First-principles data

| crystal | space group | case | method | volume [Å³ per atom] |
|---|---|---|---|---|
| Tc3RuO | No. 164 | - | DFT-r2SCAN | 13.2 |
| LiCaAs | Pnma | - | r²SCAN+rVV10 | 20.2 |
| Mo9Al24H | No. 8 | non-spin-polarized | DFT-r2SCAN | 14.5 |
| Pd5ZnI | No. 123 | - | DFT-r2SCAN | 17.3 |